First-principles data

GaBi in R-3m / MACE-MPA-0 (machine-learned potential) / formation energy from the elements 0.13 eV atom⁻¹